Computed values

r²SCAN gives Au on Si's site in β-Si3N4 [P63/m] (charge -3, Au relaxed off the site) a distance from Au to N (the 4th nearest N among the neighbors of Au and of its starting site) of 2.43 Å, a stretching force constant between Au and N (the 4th nearest N among the neighbors of Au and of its starting site) of 2.3 eV/Å², a distance from Au to Si (the nearest Si among the neighbors of Au and of its starting site) of 2.43 Å and a stretching force constant between Au and Si (the nearest Si among the neighbors of Au and of its starting site) of 5.3 eV/Å².